formula; system; functional; remark; isotropic ¹⁹³Ir hyperfine coupling a [MHz]
4H-SiC; substitutional iridium impurity at the silicon site, 4H polytype, charge 0, spin 1/2, on the hexagonal site of Si, about Cs symmetry, nucleus: Ir with 4 C at 1.99 to 2.05 Å, part of the defect and with the most spin; DD-PBE0 on HSE06 geometries; "transition-metal guests' couplings missed their lab check; much of the isotropic part may be the PAW potential's error; the PAW potential made test molecules' isotropic parts too large; the orbital term is left out, and may be large; the isotropic part lacks core polarization"; -30.0